Simulation summary

According to r2SCAN+rVV10, Zn2Sn2SbAs3 (C2) has an occupied As 4p band center relative to the valence band maximum of -3.07 eV.
According to r2SCAN+rVV10, Cs2ThBr2Cl4 (C2/m) has an occupied Br 4p band center relative to the valence band maximum of -0.69 eV, a Cl 3p orbital occupancy per atom of 5.5 and an occupied Cl 3p band center relative to the valence band maximum of -1.28 eV.
At the r2SCAN+rVV10 level, Ag2Al2Te3S (C2) shows an occupied Te 5p band center relative to the valence band maximum of -2.50 eV, a S 3p orbital occupancy per atom of 4.8 and an occupied S 3p band center relative to the valence band maximum of -3.80 eV.
At the r2SCAN+rVV10 level, SrLaAuTe3 (Pnma) shows an occupied Te 5s band center relative to the valence band maximum of -10.85 eV, a Te 5p orbital occupancy per atom of 4.8 and an occupied Te 5p band center relative to the valence band maximum of -2.30 eV.